We ran r2SCAN meta-GGA on monoclinic Ba₂WPN₅ [No. 6] and found that its total magnetic moment per atom is 0.0 μ_B/atom.
When anti-Ruddlesden–Popper Ba₄As₂O is calculated with HSE06 hybrid DFT, the calculated Eg is 1.2 eV.
In experiments on MgSiO3 (enstatite, Pbca), the band gap is 8.8 eV (300 K, normal-incidence specular reflectance). When HP-clinoenstatite magnesium metasilicate is calculated with HSE06 hybrid DFT, the calculated Eg is 6.6 eV.
When HfTi2O6 [Pca21] is calculated with r2SCAN meta-GGA, the volume per atom is 11 Å³ per atom.
When the (0001) surface of rhombohedral CaY₃H₆ [No. 166] is calculated with r2SCAN meta-GGA, the surface energy γ is 0.5 J/m².
We ran r²SCAN+U on monoclinic Cu₂GaRh₃O₇ [No. 11] (ISPIN = 1) and found that its mass per unit volume is 6.72 g/cm³.
When the (110) surface of orthorhombic PdHg₂Sn [No. 64] is calculated with r²SCAN+rVV10, the surface energy γ is 0.6 J/m².
When monoclinic Ag₂CdSiSeS₃ [No. 8] is calculated with HSE06 hybrid DFT, the calculated Eg is 1.9 eV.